Computed values

Task: estimate the r²SCAN result for a Sb-on-Al substitution in B8 AlP (sublattice concentration 1/18).
Answer: electronic density of states near the Fermi level (within about 0.4 eV) 0.099 states/eV per atom

Task: estimate the HISS result for Ir5RhAl6 (space group Cmmm).
Answer: electronic density of states near the Fermi level (within about 0.4 eV) 0.172 states/eV per atom

Q: What does HISS give for NpYSb2 (space group #123)?
A: The electronic density of states near the Fermi level (within about 0.4 eV) is 0.095 states/eV per atom, the spin polarization P close to the Fermi level is 26.27 % and the maximum spin magnetic moment on a single atom is 3.782 Bohr magnetons.

Task: estimate the HSE result for TaTi (space group #123).
Answer: electronic density of states near the Fermi level (within about 0.4 eV) 1.325 states/eV per atom